First-principles data

monoclinic RhIrP2Te2 (P21), temperature: 300; Boltzmann equation in PET-MAD, on a structure that the potential relaxed and DFT didn't; mean lattice thermal conductivity at 300 K by the Boltzmann equation in a learned potential 24.56 W/(m K); lattice thermal conductivity in its best direction at 300 K by the Boltzmann equation in a learned potential 26.97 W/(m K); lattice thermal conductivity in its worst direction at 300 K by the Boltzmann equation in a learned potential 22.01 W/(m K); ratio of the best direction's lattice thermal conductivity to the worst's at 300 K by the Boltzmann equation in a learned potential 1.22; mean lattice thermal conductivity with one isotope of each element at 300 K by the Boltzmann equation in a learned potential 25.88 W/(m K); mean width of the phonons, as a share of their frequency, at 300 K by the Boltzmann equation in a learned potential 0.26 %
cubic Sc3AsSe3 (110) (I4132); r2SCAN+rVV10; surface energy 0.84 J/m²
Mg2ZnS3 (Cmc21); r2SCAN; volume 21.6 Å³ per atom
hexagonal PaMn2 (P63/mmc); r2SCAN; density 11.00 g/cm³; energy above competing phases -23 meV/atom; cohesive energy 4.30 eV/atom; states at Fermi level 1.08 per eV per atom
monoclinic CsZnInAs2 (C2/m); HSE06+D3; net magnetic moment 0.00 μB per atom
tetragonal Ta10Co10AlGe9 (P-4); r2SCAN; volume 15.2 Å³ per atom
tetragonal Ba3SrNiO5 (P4/nmm); r2SCAN+U; bulk modulus 85 GPa
hematite (Fe2O3), wavelength: 193; HSE06 with independent particles, at long wavelengths; long-wave refractive index by independent particles on HSE06's bands 2.28; long-wave birefringence by independent particles on HSE06's bands 0.112 [experiment: refractive index 3.22 (hematite, at 589 nm), size of the birefringence 0.28 (hematite, at 589 nm, uniaxial negative)]
tetragonal BeInAlSiAs4 (I-4); the RPA on the rivals' mixture (on r2SCAN's orbitals); energy above the rivals' mixture by the RPA 24 meV per atom
monoclinic Na2HfO3 (C2/m); r2SCAN; shear modulus 62 GPa; Young's modulus 153 GPa
rhombohedral B6TeO12 (02-21) (R-3); r2SCAN; surface energy 0.33 J/m²
monoclinic SrFeP2O7 (P21/c); r2SCAN+U; bulk modulus 70 GPa
InHf4S7 (R-3m); r2SCAN+rVV10; density 6.72 g/cm³; cohesive energy 5.82 eV/atom; states at Fermi level 0.309 per eV per atom
monoclinic Ti3CN2 (C2/c); r2SCAN; phonon-limited resistivity at 300 K along the best direction in r2SCAN 12.66 μΩ cm
GaVO4 (P212121); r2SCAN, of the electrons alone, at long wavelengths; birefringence 0.080; refractive index 1.741
rhombohedral V3N2 (R-3c); r2SCAN; bulk modulus 300 GPa